With hybrid DFT (HSE06), we obtain for PdIn₂ in I4/mcm, no. 140 ((100) biaxial strain, ε = +0.8%) a density of states within about 0.2 eV of the Fermi level of 0.325 states/eV per atom.
With BLYP, we obtain for Y₃PtZn₂ in P4/mmm, no. 123 a density of states within about 0.2 eV of the Fermi level of 0.667 states/eV per atom.